When monoclinic Ag$_2$Al$_2$STe$_3$ [C2] is calculated with HSE06 hybrid DFT, the volume is 28 Å³/atom.